First-principles data

With PET-OMat-S (machine-learned potential), we obtain for Al6PAs2Sb3 in P3m1 ((0001)-plane biaxial strain: +1.5%, cell clamped out of plane) an energy relative to the unstrained cell of 5.066 meV/atom and a mean in-plane stress, positive in tension of 1.983 GPa. With PET-OMat-S (machine-learned potential), we obtain for L12 Pt3Ag (+2% strain applied along the [110] axis) an energy relative to the unstrained cell of 2.794 meV/atom and a uniaxial stress, positive in tension of 2.649 GPa. With r²SCAN, we obtain for BaCo2F6 in P-31m (+1.6% strain applied along the [11-20] axis) a volume of 16 Å³ per atom. With PBEsol, we obtain for Zn6TiO8 in Fm-3m (+1.5% uniaxial strain along [111]) a static permittivity of 32.